Calculated properties

Pb$_{7}$Al$_{16}$CrSe$_{16}$S$_{16}$ (space group #3) | HSEsol | computed band gap: 2.21 eV